According to PBEsol, harmonic, orthorhombic HfTiH3 (Cmme) (element: H) has a H RMS thermal displacement per Cartesian direction at 298 K from PBEsol of 0.131 Å.
At the PBEsol, harmonic level, tetragonal Ta3SnH2 (P42/mmc) (element: H) shows a H RMS thermal displacement per Cartesian direction at 298 K from PBEsol of 0.125 Å.